Formula & Space group & Theory & Result \\
\hline
Lu₂Pd₂Pb & #127 & r2SCAN & lutetium 5d occupation number per atom 2.0; centre of gravity of the occupied Lu 5d states with respect to the Fermi energy -2.72 eV; lutetium 4f occupation number per atom 14; centre of gravity of the occupied Lu 4f states with respect to the Fermi energy -5.22 eV; palladium 4d occupation number per atom 9.3; centre of gravity of the occupied Pd 4d states with respect to the Fermi energy -3.49 eV \\
Pd₈Te & #139 & r2SCAN & palladium 4d occupation number per atom 9.3; centre of gravity of the occupied Pd 4d states with respect to the Fermi energy -2.51 eV; tellurium 5s occupation number per atom 1.7; centre of gravity of the occupied Te 5s states with respect to the Fermi energy -12.46 eV; tellurium 5p occupation number per atom 3.7; centre of gravity of the occupied Te 5p states with respect to the Fermi energy -5.58 eV \\
LaCoPdGe₂ & #119 & r2SCAN & palladium 4d occupation number per atom 9.2; centre of gravity of the occupied Pd 4d states with respect to the Fermi energy -3.70 eV; germanium 4s occupation number per atom 1.4; centre of gravity of the occupied Ge 4s states with respect to the Fermi energy -8.99 eV; germanium 4p occupation number per atom 3.0; centre of gravity of the occupied Ge 4p states with respect to the Fermi energy -3.14 eV \\
AgBi₃O₆ & #10 & r2SCAN & silver 4d occupation number per atom 9.1; centre of gravity of the occupied Ag 4d states with respect to the top of the valence band -4.67 eV; bismuth 6s occupation number per atom 1.8; centre of gravity of the occupied Bi 6s states with respect to the top of the valence band -8.47 eV; bismuth 6p occupation number per atom 1.3; centre of gravity of the occupied Bi 6p states with respect to the top of the valence band -3.75 eV \\
KIn(BF₄)₂ & #147 & r2SCAN & potassium 3p occupation number per atom 6.0; centre of gravity of the occupied K 3p states with respect to the top of the valence band -11.31 eV; indium 5s occupation number per atom 1.9; centre of gravity of the occupied In 5s states with respect to the top of the valence band -0.50 eV; indium 5p occupation number per atom 0.3; centre of gravity of the occupied In 5p states with respect to the top of the valence band -4.13 eV \\
Rh2Zn2Ge & P4/mbm & r2SCAN & rhodium 4d occupation number per atom 8.6; centre of gravity of the occupied Rh 4d states with respect to the Fermi energy -2.99 eV; zinc 3d occupation number per atom 10; centre of gravity of the occupied Zn 3d states with respect to the Fermi energy -7.43 eV; germanium 4s occupation number per atom 1.5; centre of gravity of the occupied Ge 4s states with respect to the Fermi energy -9.74 eV \\
C₂₀H₁₅FN₂O₂ & #2 & r²SCAN+rVV10 & carbon 2p occupation number per atom 2.7; centre of gravity of the occupied C 2p states with respect to the top of the valence band -5.25 eV; hydrogen 1s occupation number per atom 0.7; centre of gravity of the occupied H 1s states with respect to the top of the valence band -5.98 eV; oxygen 2p occupation number per atom 4.1; centre of gravity of the occupied O 2p states with respect to the top of the valence band -5.80 eV \\
PdPt₂Ga₂ & #166 & r2SCAN & gallium 4p occupation number per atom 2.1; centre of gravity of the occupied Ga 4p states with respect to the Fermi energy -4.63 eV \\
Pb(HF₂)₂ & #70 & r2SCAN & lead 6s occupation number per atom 1.9; centre of gravity of the occupied Pb 6s states with respect to the top of the valence band -4.03 eV; lead 6p occupation number per atom 0.6; centre of gravity of the occupied Pb 6p states with respect to the top of the valence band -3.50 eV; hydrogen 1s occupation number per atom 0.3; centre of gravity of the occupied H 1s states with respect to the top of the valence band -6.61 eV \\
Hf7Co3 & P63mc & r2SCAN & hafnium 5d occupation number per atom 3.1; centre of gravity of the occupied Hf 5d states with respect to the Fermi energy -1.88 eV; cobalt 3d occupation number per atom 7.9; centre of gravity of the occupied Co 3d states with respect to the Fermi energy -1.98 eV \\
Mg2PSe & Cm & r2SCAN & phosphorus 3p occupation number per atom 4.5; centre of gravity of the occupied P 3p states with respect to the top of the valence band -2.48 eV; selenium 4p occupation number per atom 5.4; centre of gravity of the occupied Se 4p states with respect to the top of the valence band -2.89 eV \\
Cs₄WF₁₀ & #79 & r2SCAN & cesium 5p occupation number per atom 5.9; centre of gravity of the occupied Cs 5p states with respect to the top of the valence band -5.34 eV; tungsten 5d occupation number per atom 2.6; centre of gravity of the occupied W 5d states with respect to the top of the valence band -5.85 eV; fluorine 2p occupation number per atom 5.6; centre of gravity of the occupied F 2p states with respect to the top of the valence band -2.75 eV \\